CaLaIrCu (space group Amm2) by BEEF-vdW (remark: doubtful: it includes the strain energy of another functional's geometry) => ΔH_f -0.45 eV per atom
GeNb (space group P2_13) by OFR2 (remark: doubtful: it includes the strain energy of another functional's geometry) => ΔH_f -0.38 eV per atom
stannite-type Cu2GeHgS4 by PET-OMat-S (machine-learned potential) => ΔH_f -0.29 eV per atom
B2La4N3O2 (space group Cm) by SevenNet-l3i5 (machine-learned potential) => ΔH_f -1.85 eV per atom
Al2MoNi9 (space group P4/mmm) by DFT-LDA (remark: doubtful: it includes the strain energy of another functional's geometry) => ΔH_f -0.38 eV per atom
Sr3Co2O4Cl2 (space group I4/mmm) by DFT (PBEsol) => ΔH_f -2.05 eV per atom
Ga2SrYZn2 (space group P-3m1) by r2SCAN+SOC (remark: doubtful: it includes the strain energy of another functional's geometry) => ΔH_f -0.57 eV per atom
LiO3Ru (space group R-3c) by HSE06 hybrid DFT (remark: doubtful: it includes the strain energy of another functional's geometry) => ΔH_f -1.12 eV per atom
NbS5Te3V2W (space group Pm) by r2SCAN meta-GGA (remark: doubtful: it includes the strain energy of another functional's geometry) => ΔH_f -0.78 eV per atom
Fe3MnNi2Pt6 (space group C2/m) by r2SCAN meta-GGA (remark: not the ground state) => ΔH_f -0.35 eV per atom
Ba2CuZn (space group P6_3/mmc) by DFT (PBEsol) => ΔH_f -0.11 eV per atom
MgNi4P2 (space group R-3m) by r2SCAN meta-GGA => ΔH_f -0.47 eV per atom
Ge4MoSi4Ti2W (space group C222) by vdW-DF3-opt2 => ΔH_f -0.30 eV per atom
PdZn3 (space group I4/mmm) by DFT (PBEsol) => ΔH_f -0.37 eV per atom
Nb3Ru2Ta (space group Amm2) by r2SCAN meta-GGA => ΔH_f -0.25 eV per atom
Sb4Ta5 (space group I4/m) by DFT (PBEsol) => ΔH_f -0.20 eV per atom
Al4As4InSb (space group R3m) by PET-OMAD-S+D3(BJ) (machine-learned potential) => ΔH_f -0.22 eV per atom
HfSeTe (space group P-3m1) by r2SCAN+rVV10 (remark: doubtful: it includes the strain energy of another functional's geometry) => ΔH_f -1.26 eV per atom
TaSeS (space group Cm) by MS-PBEl (remark: doubtful: it includes the strain energy of another functional's geometry) => ΔH_f -0.81 eV per atom
Al5Ir4Nb (space group P4/mmm) by DFT (PBEsol) => ΔH_f -0.81 eV per atom
AlPSiS (space group P3m1), sheet, 1 layer by r2SCAN+D3(BJ) => ΔH_f -0.57 eV per atom
GeNi3Te2 (space group P6_3/mmc), sheet, 1 layer by DFT-LDA => ΔH_f -0.18 eV per atom
CoCu3 (space group P-6m2) by r2SCAN-L (remark: doubtful: it includes the strain energy of another functional's geometry) => ΔH_f 0.09 eV per atom
Ba3PdSr2 (space group Immm) by r2SCAN+SOC (remark: doubtful: it includes the strain energy of another functional's geometry) => ΔH_f -0.22 eV per atom
Pd2AgGa (space group P4/mmm) by DFT-LDA (remark: doubtful: it includes the strain energy of another functional's geometry) => ΔH_f -0.43 eV per atom
Al2AsIn2Sb3 (space group C2) by r2SCAN meta-GGA => ΔH_f -0.30 eV per atom
GeSb2Se6Si (space group R3) by HSE06+D3(BJ) => ΔH_f -0.32 eV per atom
NO3Sc3 (space group P2_1/m) by HSE06 hybrid DFT => ΔH_f -3.19 eV per atom
K2O4OsRb (space group I-4m2) by HSE06 hybrid DFT (remark: doubtful: it includes the strain energy of another functional's geometry) => ΔH_f -1.26 eV per atom
AgAs3SiSn (space group P1) by PET-MAD-S 1.6 (machine-learned potential) => ΔH_f -0.02 eV per atom
Ga4Ni3Sr3 (space group R3m) by PET-OMat-S (machine-learned potential) => ΔH_f -0.42 eV per atom
Ag2HgOSeSiTe2 (space group Cm) by r2SCAN meta-GGA => ΔH_f -0.44 eV per atom